Computed values

At the optB86b-vdW level, a C dopant on a Se site (site 1 of 2) in 2H epsilon-GaSe (1 in 16) (remark: doubtful: it includes the strain energy of another functional's geometry) shows a substitution energy of 3.9 eV.
According to r2SCAN, a neutral Zr interstitial in Zr2Sn (space group Pnma) (24-atom cell, Zr-rich) has a defect formation energy of 4.7 eV.
According to PBEsol, Pt substituting for Ir in Mo3Ir (space group Pm-3n) (1 in 8) has a density of states within about 0.4 eV of the Fermi level of 1.067 states/eV per atom.
According to HSE06, an Ag2H2F5(100) slab (space group #71) (7.1 Å film) has a calculated smallest direct gap of 1.159 eV.